Computed values

SiO2/Si(110) stack (structure 2), Si atom (bonded to 3 O at 1.61 to 1.62 Å and 1 Si at 2.29 Å; 0.5 Å into the Si from the interface) in a stack / PBEsol ΔSCF on HSE06 geometries (remark: atoms' shifts narrowly missed their lab check; one small model of the interface; the frozen core made Si's shifts 12% too large in test molecules) / core-level Si 2p binding-energy shift (relative to the mean line inside the Si): 1.90 eV / initial-state part of the Si 2p shift (relative to the mean line inside the Si): 0.74 eV / final-state (screening) part of the Si 2p shift (relative to the mean line inside the Si): 1.16 eV